L12 FePd3 [Pm-3m], Be substituting for Pd, 1 in 24
functional: r²SCAN+rVV10
density of electronic states g(E) within roughly 0.4 eV on either side of the Fermi level: 0.690 states/eV per atom
near-EF spin polarization: -46.02 %
cell spin magnetic moment: 34.85 Bohr magnetons
max. atomic spin moment ms: 3.604 Bohr magnetons